Cu3 Ge1 Te4 (I-42m, no. 121)
functional: r2SCAN+rVV10
modulus of rigidity: 22 GPa
tensile modulus: 58 GPa

Ag1 Cu1 Ga2 Se4 (I-4, no. 82)
functional: r2SCAN
modulus of rigidity: 24 GPa
tensile modulus: 64 GPa

AlGeSe (R-3m)
functional: r2SCAN+rVV10
modulus of rigidity: 23 GPa
tensile modulus: 57 GPa

C2 Nb1 Ti1 (R-3m, no. 166)
functional: r2SCAN
modulus of rigidity: 210 GPa
tensile modulus: 507 GPa

Co4 Fe1 Mn3 (P4/mmm, no. 123)
functional: r2SCAN
modulus of rigidity: 117 GPa
tensile modulus: 295 GPa

trirutile Ta<sub>2</sub>VO<sub>6</sub>
functional: r2SCAN
modulus of rigidity: 95 GPa
tensile modulus: 247 GPa

C4 Ta1 Zr3 (Pm-3m, no. 221)
functional: r2SCAN
modulus of rigidity: 197 GPa
tensile modulus: 470 GPa

Na3 Pd1 (Fm-3m, no. 225)
functional: r2SCAN
modulus of rigidity: 7 GPa
tensile modulus: 19 GPa

Be2 Cu1 Ga1 S4 (I-42m, no. 121)
functional: r2SCAN
modulus of rigidity: 52 GPa
tensile modulus: 131 GPa

CuAl2-type iron distannide
functional: r2SCAN
modulus of rigidity: 61 GPa
tensile modulus: 147 GPa

γ-titanium aluminide
functional: r2SCAN
modulus of rigidity: 77 GPa
tensile modulus: 189 GPa
measured: TiAl (γ, P4/mmm): shear modulus 70.1 GPa, Young's modulus 185 GPa (298 K)

Pb3 Y5 (P6<sub>3</sub>/mcm, no. 193)
functional: r2SCAN
modulus of rigidity: 44 GPa
tensile modulus: 107 GPa

CuAu-I ordered InGaAs<sub>2</sub> (P-4m2, no. 115)
functional: r2SCAN+rVV10
modulus of rigidity: 36 GPa
tensile modulus: 91 GPa

Mg1 Te3 Zn2 (Cc, no. 9)
functional: r2SCAN
modulus of rigidity: 20 GPa
tensile modulus: 52 GPa

La2 O5 Zr1 (Pnma, no. 62)
functional: PBEsol
modulus of rigidity: 62 GPa
tensile modulus: 162 GPa

Nb1 Ni1 O6 Sr2 (I4/m, no. 87)
functional: r2SCAN
modulus of rigidity: 67 GPa
tensile modulus: 177 GPa

Ge1 Hf3 O8 (I-42m, no. 121)
functional: r2SCAN
modulus of rigidity: 54 GPa
tensile modulus: 149 GPa

Be1 Ni9 Ta2 (P4/mmm, no. 123)
functional: r2SCAN
modulus of rigidity: 107 GPa
tensile modulus: 278 GPa

Hf2Ti2N3 (C2/m)
functional: r2SCAN
modulus of rigidity: 138 GPa
tensile modulus: 345 GPa

monoclinic RbTaO3 (C2/m)
functional: r2SCAN
modulus of rigidity: 29 GPa
tensile modulus: 78 GPa

Mn1 Si6 V2 (C222, no. 21)
functional: r2SCAN
modulus of rigidity: 161 GPa
tensile modulus: 373 GPa

tetradymite-type Sb<sub>2</sub>Te<sub>2</sub>Se (R-3m, no. 166)
functional: r2SCAN+D4
modulus of rigidity: 18 GPa
tensile modulus: 45 GPa

Cu2 Si2 Y1 (I4/mmm, no. 139)
functional: r2SCAN
modulus of rigidity: 80 GPa
tensile modulus: 198 GPa

La6In2C (Fm-3m)
functional: r2SCAN
modulus of rigidity: 26 GPa
tensile modulus: 65 GPa

Ni2 Pt1 Si1 (I4/mcm, no. 140)
functional: r2SCAN
modulus of rigidity: 89 GPa
tensile modulus: 238 GPa

Ir2Si (Pnma)
functional: r2SCAN
modulus of rigidity: 118 GPa
tensile modulus: 313 GPa

Ba1 S3 Sn1 (Pnma, no. 62)
functional: r2SCAN+rVV10
modulus of rigidity: 30 GPa
tensile modulus: 76 GPa

B2 TiFe
functional: r2SCAN
modulus of rigidity: 117 GPa
tensile modulus: 295 GPa

Hf2 N2 Ti1 (Immm, no. 71)
functional: r2SCAN
modulus of rigidity: 81 GPa
tensile modulus: 216 GPa

Al1 W3 (Pm-3n, no. 223)
functional: r2SCAN
modulus of rigidity: 155 GPa
tensile modulus: 389 GPa

AlGeTe3 (R-3)
functional: r2SCAN+rVV10
modulus of rigidity: 18 GPa
tensile modulus: 45 GPa

triclinic Mn<sub>4</sub>Al<sub>11</sub>
functional: r2SCAN
modulus of rigidity: 79 GPa
tensile modulus: 185 GPa